Simulation summary

[PBEsol] ZrHfO₄ (space group Cmmm): relative total energy (P21 phase taken as zero) = 69.35 meV atom⁻¹
[PET-OMat-S (machine-learned potential)] zincblende SiGe: relative total energy (P21 phase taken as zero) = 8.82 meV atom⁻¹